DFT results

With DFT-HSE06, we obtain for BaPbTiSnO6 in Pmmm (remark: doubtful: the cell and its end members may not have kept one structure) a mixing enthalpy with respect to P4/mmm Ba₂TiSnO₆ and P4/mmm Pb₂TiSnO₆ of 1.464 meV/atom.